Formula & Symmetry & Case & Method & Remark & Seebeck coefficient α for a doping density of 1e+18/cm³ at room temperature [μV K⁻¹] & Seebeck coefficient α for a doping density of 1e+19/cm³ at room temperature [μV K⁻¹] & Seebeck coefficient α for a doping density of 1e+20/cm³ at room temperature [μV K⁻¹] & Seebeck coefficient α for a doping density of 1e+21/cm³ at room temperature [μV K⁻¹] \\
\hline
tetragonal N2 Sc1 Y1 & P4/mmm & conduction electrons & r2SCAN + SOC & The undoped crystal's own electrons and holes change the coefficient by 10 μV/K or more up to 10¹⁸ per cm³ at 600 K and up to 10¹⁹ at 900 K, and the second set's often at heavier doping and lower temperature too. Those values hang on the gap, and on giving electrons and holes the same relaxation time. r2SCAN usually makes a gap too narrow. HSE06 gives these bands a gap of 0.97 eV & -446 & -252 & -92 & -24 \\
TeSe2 & R-3m & holes & HSE06 + SOC & - & 567 & 392 & 231 & 110 \\
trigonal Ca4 O9 Ta2 & P-3c1 & conduction electrons & HSE06 + SOC & The electrons are so heavy that they may hop rather than move in bands, which the calculation assumes & -707 & -509 & -318 & -153 \\
orthorhombic Ca1 Cu2 O4 & Pmna & conduction electrons & HSE06 + SOC & - & -701 & -503 & -308 & -127 \\
rhombohedral Ag3 Bi3 Se8 Sn1 & R-3m & holes & r2SCAN + SOC & The undoped crystal's own electrons and holes change the coefficient by 10 μV/K or more up to 10¹⁹ per cm³ at 300 K, up to 10²⁰ at 600 K and up to 10²⁰ at 900 K, and the second set's often at heavier doping and lower temperature too. Those values hang on the gap, and on giving electrons and holes the same relaxation time. r2SCAN usually makes a gap too narrow. HSE06 gives these bands a gap of 0.45 eV & 165 & 265 & 134 & 71 \\
layered antiperovskite Li$_{7}$O$_{2}$Br$_{3}$ & - & holes & r2SCAN + SOC & - & 704 & 506 & 309 & 132 \\
CuAlTeS & Cc & holes & r2SCAN + SOC & - & 449 & 258 & 107 & 70 \\
cubic silver phosphate (Ag$_{3}$PO$_{4}$) & P-43n & holes & HSE06 + SOC & - & 642 & 444 & 252 & 102 \\